Calculated properties

| Formula | Space group | System | lab value | Functional | Result |
|---|---|---|---|---|---|
| hcp Ni | P63/mmc | +3% uniaxial strain along [0001], other dimensions held | unstrained Ni (Fm-3m): saturation moment per atom 0.606 μB (extrapolated to 0 K) | r²SCAN | net spin moment 0.70 μB per atom |
| C2H12N12O4 | C2/c | at 3 GPa | - | HSE06+D3 | calculated direct band gap 3.269 eV |